With r2SCAN, initial state alone, we obtain for Zr2AlC MAX phase in P63/mmc (element: C) a site-averaged C 1s BE (initial-state approximation) of 282.87 eV and a largest initial-state C 1s core-level shift between any two sites of 0.00 eV.